{"compound": "Ga5Au", "space_group": "P-62m", "method": "r2SCAN+SOC", "volume per atom [Å³/atom]": 18}